DFT results

* gas-phase reaction Ge(NMe2)3(OH) → Ge(NMe2)2(OH) + NMe2: PBE0-D3(BJ) d(Ge-N) to the leaving ligand in the reactant 1.829 Å, Wiberg-Mayer bond order to the leaving group (total) 0.81, compliance-based force constant of the bond that breaks 315 N/m, Σq_Bader over the atoms of the leaving ligand, reactant state -0.55 e, non-ZPE-corrected dissociation energy to fragments in their unrelaxed geometries 312 kJ mol⁻¹
* RuAl (No. 221), Pt substituting for Ru at the (110) antiphase boundary, R = 1/2[1-11], after in-plane sliding away from the ideal structure: PBEsol on r²SCAN geometries (remark: not checked against measurements) E_seg at the site nearest the fault plane, negative for binding 0.532 eV, ΔE_seg (most favorable site near the fault, negative = segregation favored) -0.020 eV
* polar orthorhombic (Pca21) ZrO2 with Sc on 6.25% of the cation sites and compensating vacancies on 1.56% of the O sites, (001) film at -2% biaxial strain, one quasi-random Zr30Sc2O63 cell, uniform polarization reversal through the tetragonal structure: DFT (r2SCAN) (remark: not checked against measurements) energy barrier for polarization reversal 31.7 meV per formula unit, reaction energy of polarization switching, E_final − E_initial, without dopant rearrangement 4.9 meV per formula unit, P_sp (half the switching charge along c) 54.4 μC/cm2
* CH2CCH2 on the Si-terminated IrSi(011) surface (axes b < a < c): RPBE//rev-vdW-DF2 (remark: the same calculation in rev-vdW-DF2 missed its lab check) ΔE_ads (negative for stable adsorption) -0.93 eV, energy of formation from CH4(g) and H2(g) 3.91 eV